{"compound": "CrNb₄ZrN₆", "space_group": "P3m1, No. 156", "method": "PBEsol", "calculated band gap [eV]": 0.00}